Calculated properties

r2SCAN run on ordered PbZr0.2Ti0.8O3 [No. 35] finished: electronic permittivity by r2SCAN = 5.92
r2SCAN run on BeInAlSiP4 [No. 82] finished: electronic permittivity by r2SCAN = 8.71
r2SCAN run on Si2As2H7 [No. 2] finished: electronic permittivity by r2SCAN = 3.40
r2SCAN run on AsPSe3 [No. 14] finished: electronic permittivity by r2SCAN = 7.91
r2SCAN run on Al2TeS4 [No. 87] finished: electronic permittivity by r2SCAN = 6.21
r2SCAN run on CaLaAl3O7 [No. 4] finished: electronic permittivity by r2SCAN = 3.13
r2SCAN run on BiGaSe3 [No. 40] finished: electronic permittivity by r2SCAN = 8.37
r2SCAN run on Li2Al2W3TeO16 [No. 1] finished: electronic permittivity by r2SCAN = 4.20
r2SCAN run on SmAcO2I2 [No. 51] finished: electronic permittivity by r2SCAN = 4.15
r2SCAN run on RaHfS3 [No. 62] finished: electronic permittivity by r2SCAN = 6.22
r2SCAN run on Mg3Be4Te7 [P21] finished: electronic permittivity by r2SCAN = 6.08
r2SCAN run on NbO(AsO4) [No. 85] finished: electronic permittivity by r2SCAN = 4.16
r2SCAN run on LiCu5Mg3Zn4Al4Se16 [No. 1] finished: electronic permittivity by r2SCAN = 6.26
r2SCAN run on RbKF2 [P63/mmc] finished: electronic permittivity by r2SCAN = 2.02
r2SCAN run on Zn3BN3 [No. 194] finished: electronic permittivity by r2SCAN = 5.49
r2SCAN run on CeTh7O16 [No. 12] finished: electronic permittivity by r2SCAN = 4.82
r2SCAN run on Ca3(PO4)2 [No. 14] finished: electronic permittivity by r2SCAN = 2.73
r2SCAN run on RbNb3Mo2O14 [No. 166] finished: electronic permittivity by r2SCAN = 3.95
r2SCAN run on Ba2TiPoO6 [Fm-3m] finished: electronic permittivity by r2SCAN = 5.97
r2SCAN run on SiAs2Te4 [No. 84] finished: electronic permittivity by r2SCAN = 8.51
r2SCAN run on MgSc2HfTe6 [No. 12] finished: electronic permittivity by r2SCAN = 10.67
r2SCAN run on KGaAs2O7 [No. 2] finished: electronic permittivity by r2SCAN = 2.92
r2SCAN run on K2ZnZrSeS3 [No. 8] finished: electronic permittivity by r2SCAN = 5.44
r2SCAN run on ordered Ga0.25Al0.75N [No. 63] finished: electronic permittivity by r2SCAN = 4.33